When ordered MgAl1.5In0.5Te4 (space group No. 6) is calculated with WC (remark: doubtful: it includes the strain energy of another functional's geometry), the energy of mixing from MgAl2Te4 and MgIn2Te4 in the Ama2 structure is 3.060 meV/atom.